Computed values

AM05 predicts that InGe [P4/mmm, tetragonal] has an electronic DOS in a window of about ±0.2 eV centered on the Fermi energy of 0.477 states/eV per atom and an average electron speed at the Fermi level of 12.45 10⁵ m/s.
r²SCAN+D3(BJ) predicts that La$_2$GaSbTe$_6$ [Cm, monoclinic] (on the lattice of La2InSbTe6) (remark: without LO-TO splitting) has a highest Γ-point phonon frequency of 238 cm-1.
HSE06 gives ZnLaYAl [F$\bar{4}$3m, cubic] a lowest Γ-point phonon frequency excluding acoustic modes (imaginary reported as negative) of 111.3 cm-1.
HSE06 gives SrMoO$_4$ [I4$_1$/amd, tetragonal] a calculated smallest direct gap of 5.434 eV.
PBEsol predicts that AgZnPO$_4$ [I$\bar{4}$, tetragonal] has a static dielectric constant of 7.2.
r2SCAN predicts that Ag$_2$Au$_2$SnPbO$_4$ [C2, monoclinic] (+0.5% biaxial strain in the (001) plane) has a lowest Γ-point phonon frequency excluding acoustic modes (imaginary reported as negative) of 25.80 cm-1.
OFR2 predicts that MgYAg2 [Fm-3m] has an average volume per atom of 20.5 Å3/atom.
r²SCAN+D3(BJ) gives CdZnSi2P4 [I-4] an average volume per atom of 19.8 Å3/atom.
r²SCAN+D4 predicts that NaLiCdO$_2$ [P3m1, trigonal] (+1.5% biaxial strain in the (11-20) plane) has a strain energy per atom of 2.180 meV/atom and a mean in-plane stress σ$_∥$ (positive = tensile) of 1.870 GPa.
PET-MAD-S 1.6 (machine-learned potential) gives HfNb$_2$ [Cmmm, orthorhombic] an average volume per atom of 19.5 Å3/atom.
PBEsol predicts that YRhAuCu [Pmmm] has an average volume per atom of 16.4 Å3/atom.
MACE-MPA-0 (machine-learned potential) predicts that Ba$_2$SrInC [P4/mmm, tetragonal] has an average volume per atom of 35.1 Å3/atom.
SevenNet-l3i5 (machine-learned potential) gives YBO$_2$Se [Cmc2$_1$, orthorhombic] a Voigt–Reuss–Hill shear modulus of 18.98 GPa, an E$_{Hill}$ of 50.31 GPa, a ν$_{VRH}$ of 0.325, a polycrystalline longitudinal sound velocity of 4.587 km s⁻¹, a S-wave velocity of the polycrystalline material of 2.335 km s⁻¹ and a Debye temperature (elastic) of 286.5 K.
TASK predicts that CdSnSeTe [R$\bar{3}$m, rhombohedral] (on the lattice of PbSnSeTe) has a calculated electronic band gap of 0.20 eV.
r2SCAN gives BaZrN2 [P4/nmm] (remark: without LO-TO splitting) a highest Γ-point phonon frequency of 713 cm-1.
r²SCAN+D3(BJ) predicts that HfNb$_2$Se$_6$ [P$\bar{3}$1m, trigonal] has a theoretical density of 6.770 g cm⁻³, a mean nearest-neighbour distance of 2.614 Å, a lattice constant a of 6.179 Å, a c lattice constant of 6.218 Å and a mean bond length between the Se site and its 3 nearest neighbours of 2.621 Å.